Simulation summary

Compound & Symmetry & Method & Result & expt. \\
\hline
Cr2SnTe4 & No. 227 & r2SCAN+rVV10 & ⟨V_Bader⟩(Cr) 13.1 Å3; ⟨V_Bader⟩(Sn) 31.0 Å3; ⟨V_Bader⟩(Te) 37.9 Å3 & - \\
Rb2SrU2S7 & No. 139 & r2SCAN+rVV10 & energy above the hull (EAH) 69 meV atom⁻¹; energy of cohesion 4.80 eV atom⁻¹; density ρ 4.48 g/cm^3; formation energy with SOC -1.722 eV atom⁻¹ & - \\
Eu2SnS4 & Pbam & r2SCAN+rVV10 & Fermi-level density of states 0.65 per eV per atom & - \\
SrCaAg3 & No. 63 & r²SCAN & ΔEf -0.28 eV atom⁻¹ & - \\
AgSn4Se5 & No. 87 & r2SCAN+rVV10 & mean imaginary dielectric constant ε₂ due to interband transitions at wavelengths of 800 to 2500 nm 8.5 & - \\
Mg5Ag12Al2 & No. 12 & r²SCAN & theoretical energy gap 0.00 eV & - \\
Fe12As5 & No. 155 & r²SCAN & shear modulus of elasticity 45.1 GPa; Young's modulus 120 GPa; Poisson's ratio (μ) 0.34; density ρ 7.84 g/cm^3; B 122 GPa; universal anisotropy 0.42 & - \\
Y3Bi2Te & No. 71 & r2SCAN+rVV10 & density of states at the Fermi energy including spin-orbit interaction 0.32 per eV per atom & - \\
KTl2USe4 & No. 10 & r2SCAN+rVV10 & absolute local spin moment on U including SOC 1.28 Bohr magnetons & - \\
ZrPd5Sb & P4/mmm & r²SCAN & σ_abs/V for a small spherical nanoparticle in water at λ = 400–700 nm 12 μm²/μm³; σ_abs/V for a small spherical nanoparticle in water at λ = 700–1350 nm 3.2 μm²/μm³ & - \\
Tl2Np2PuS6 & No. 12 & r2SCAN+rVV10 & Fermi-level density of states 0.24 per eV per atom & - \\
ScAgZnIn & No. 216 & r²SCAN & number of electrons in occupied 5s states per In atom 1.3; band center ε_5s − EF of occupied In states -6.76 eV; number of electrons in occupied 5p states per In atom 3.1; band center ε_5p − EF of occupied In states -3.37 eV & - \\
Rb3NpO4 & P2/c & r2SCAN+U & cell volume per atom 20.1 Å3/atom & - \\
HfZrCTe & No. 186 & r²SCAN & number of electrons in occupied 5p states per Te atom 4.4; band center ε_5p − EF of occupied Te states -4.31 eV & - \\
MnAu6Sn & No. 12 & r²SCAN & number of electrons in occupied 3d states per Mn atom 5.4; band center ε_3d − EF of occupied Mn states -3.59 eV; number of electrons in occupied 5d states per Au atom 9.7; band center ε_5d − EF of occupied Au states -4.69 eV; number of electrons in occupied 5s states per Sn atom 1.7; band center ε_5s − EF of occupied Sn states -7.30 eV & - \\
CoF3 & C222 & r2SCAN+U & ΔEf -2.11 eV atom⁻¹ & CoF3 (R-3c): formation enthalpy = -187 kcal/mol (single crystal, 298 K) \\
Ag2GaAl2 & No. 166 & r²SCAN & imaginary dielectric function ε2 (interband only) at 0.5 eV 125; imaginary dielectric function ε2 (interband only) at 0.75 eV 101; imaginary dielectric function ε2 (interband only) at 1 eV 64; imaginary dielectric function ε2 (interband only) at 1.25 eV 56; imaginary dielectric function ε2 (interband only) at 1.5 eV 43; imaginary dielectric function ε2 (interband only) at 2 eV 30 & - \\
PbAs2I8 & No. 2 & r2SCAN+rVV10 & Vzz at the Pb nucleus 12.7 ×10²¹ V/m²; EFG asymmetry parameter η at the Pb site 0.55; Vzz at the As nucleus -9.43 ×10²¹ V/m²; EFG asymmetry parameter η at the As site 0.83; absolute value of the nuclear quadrupole coupling constant of arsenic 70.9 MHz; highest-frequency As NQR line 39.3 MHz & - \\
TlY2AgS4 & No. 63 & r²SCAN & cell volume per atom 24.2 Å3/atom & - \\
CsRbTl2Cl4 & No. 10 & r²SCAN & r2SCAN gap without SOC 3.72 eV & - \\
EuTiO3Br & No. 12 & r²SCAN & theoretical direct gap Eg^dir 0.30 eV & - \\
Au3Al & No. 12 & r²SCAN & Au–Al nearest-neighbor distance 2.61 angstrom & - \\
Mg3RhGa2 & No. 71 & r²SCAN & ΔEf -0.36 eV atom⁻¹ & - \\
RbTlPdBr4 & No. 47 & r2SCAN+rVV10 & hole mass along the a-axis 1.6 m₀; b-axis hole mass mh,b 2.3 m₀; hole effective mass along the c axis 3.2 m₀ & - \\